Formula; Space group; Case; Theory; Distance from the Ag atom to its nearest neighbour, N (charge -2) [Å]; Displacement of the Ag atom from the lattice site (charge -2) [Å]
ordered Ga0.125Al0.875N; Cm, no. 8; Ag replacing Al (Ag_Al), an ordered alloy, on the 2a site with 4 N neighbours at a mean 1.90 Å; DFT-r2SCAN; 2.24; 0.14